Calculated properties

Crystal	Space group	Functional	Remark	Energy of formation [eV per atom]
AuGa₂ intermetallic	Fm3̄m, no. 225	r²SCAN	-	-0.25
CuPt-ordered Ga2PAs	R3m	PET-OMAD-S+D3(BJ) (machine-learned potential)	-	-0.31
AsSbSTe₂	Cm, no. 8	PBEsol	-	-0.08
Ag₃Au₃Sn₂ intermetallic	Pm, no. 6	r²SCAN	doubtful: it includes the strain energy of another functional's geometry	-0.02
potassium scandium tin oxide KScSn₂O₆	Amm2, no. 38	SevenNet-l3i5 (machine-learned potential)	-	-1.94
In₃BP₄	P4̄3m, no. 215	PBEsol	-	-0.06
GeSc₂S₂Te₂	I4̄m2, no. 119	r²SCAN	doubtful: it includes the strain energy of another functional's geometry	-1.12
MgGeSb₂	Pna2₁, no. 33	PBEsol	-	-0.03
Sn₈Pb₂Se₅Te₅	Cm, no. 8	LDA	doubtful: it includes the strain energy of another functional's geometry	-0.33
Ti₃Si₃N₈	Pm, no. 6	PBE	doubtful: it includes the strain energy of another functional's geometry	-1.14
MgPb2Sn3S6	P4/mmm	LDA	doubtful: it includes the strain energy of another functional's geometry	-0.67
tin platinum sulfide Sn₃PtS₈	P3̄m1, no. 164	rVV10	-	-0.48